First-principles data

Within r²SCAN, orthorhombic ThPr2S5 (Pnma) is found to have a B0 of 75 GPa.
cubic ordered CdTe0.875Se0.125 (F-43m) was studied in HSE06, where its theoretical band-gap energy (incl. SOC) equals 1.11 eV.